Calculated properties

1. Al₃Ga₃Y₂ in Pmmm, No. 47: LDA (VWN) density of states within about 0.2 eV of the Fermi energy 0.398 states/eV per atom
2. Ti₂CAs in R3̄m, No. 166: SevenNet-0 (machine-learned potential) (remark: doubtful: it relaxed to a cell whose proportions differ from the given one's by over 8%; without LO-TO splitting) highest optical phonon frequency at Γ 501 cm^-1
3. SnAg₂GeBr₆ in R3, No. 146, ε_[0001] = -4.5%, uniaxial: DD-r²SCANH calculated Eg (direct) 4.393 eV
4. Ru₂MoW in P4/mmm, No. 123: r2SCAN (remark: without LO-TO splitting) highest optical phonon frequency at Γ 216 cm^-1
5. Al₄In₂P₃Sb₃ in P3m1, No. 156: PET-OMAD-S (machine-learned potential) bulk modulus K 59 GPa
6. Na₂Cs₄AsP in P6̄m2, No. 187: r2SCAN (remark: without LO-TO splitting) highest optical phonon frequency at Γ 160 cm^-1
7. Ga₂AlZr₆C₃ in C2/m, No. 12: PET-OMAD-S (machine-learned potential) formation enthalpy -0.77 eV per atom
8. ScTiPt2 in P4/mmm: PBEsol formation enthalpy -0.99 eV per atom
9. Cd₂Sn₂As₂BiSb in C2, No. 5, ε_[100] = +2.4%, uniaxial: HSE06 (remark: doubtful: the gap is so narrow that the bands may be crossed or inverted) calculated Eg 0.07 eV
10. Hf2Zr2P in P-3m1: PBEsol lowest zone-centre optic mode frequency (negative when imaginary) 62.31 cm^-1
11. VGe₂ in I4/mmm, No. 139: SCAN cell volume per atom 14.3 Å^3/atom
12. D022 NbAl3 in I4/mmm: MACE-MPA-0 (machine-learned potential) highest Gamma-point phonon wavenumber of the calculated cell 364.5 cm^-1